Calculated properties

PBEsol+SOC + Landauer transport gives Mo at the Σ9 (221)[1-10] symmetric tilt grain boundary in fcc Ir (substituting for Ir, 2.25 solute atoms per nm²) (remark: the same calculation in r2SCAN missed its lab check on pure metals' clean boundaries; may not be converged) a specific resistance added to the clean boundary's of 0.1 fΩ m², a specific resistance of 0.771 fΩ m², a mean electron reflection probability of 59.1 % and a Landauer conductance per area of 0.7660 ×10¹⁵ S/m².